First-principles data

* amorphous In-Ga-Zn-O (In:Ga:Zn = 3:1:1), In atom (bonded to 5 O; 3.51 Å from the defect) at an O vacancy holding one H (charge +1; as H on metal; the missing O was bonded to 1 In and 3 Zn; nearest metals Zn at 2.0 Å, Zn at 2.1 Å, Zn at 2.4 Å, In at 2.5 Å and In at 3.0 Å): DFT (r2SCAN) (remark: such values missed their lab check, which had only other elements; a learned potential made the glass; the sign means little, as η is near 1) ¹¹⁵In NMR quadrupolar coupling parameter C_Q 150 MHz, quadrupolar asymmetry parameter η$_Q$ 0.93
* reduced-density amorphous InGaZnO$_4$ (ρ = 5.24 g cm⁻³), In atom (bonded to 5 O; 2.53 Å from the defect) at an O vacancy holding one H (charge -1; as H on metal; the missing O was bonded to 2 In and 1 Ga; nearest metals In at 1.6 Å, In at 2.0 Å, In at 2.9 Å, In at 3.5 Å and Ga at 3.5 Å): HSE06 on r2SCAN geometries (remark: such values missed their lab check, which had only other elements; a learned potential made the glass; metals trap two of the electrons, and in HSE06 such forms are almost never as stable as charge +1) ¹¹⁵In NMR quadrupolar coupling parameter C_Q -160 MHz